Simulation summary

## dissociation of adsorbed SiHOCH3 into adsorbed SiOCH3 and adsorbed H on the Si-terminated (021) surface of ZrSi2 (c < a < b setting)
optB88-vdW//rev-vdW-DF2 results
remark: the same calculation in rev-vdW-DF2 missed its lab check; the barrier may be too low, as DFT didn't follow the whole path
activation energy (Ea) relative to the adsorbed reactant state: 0.34 eV